Computed values

Task: estimate the r²SCAN result for Mo12Ge3Si in Pmmm.
Answer: incompressibility 256 GPa